Computed values

Calculations on intact adsorbed ZrF4 on α-cristobalite SiO2(101) with 4.9 single silanols per nm² (coverage 0.61 per nm²) with r2SCAN on r2SCAN+rVV10 geometries yield a vacuum level with the adsorbate relative to that of the adsorbate-free surface of 0.52 eV.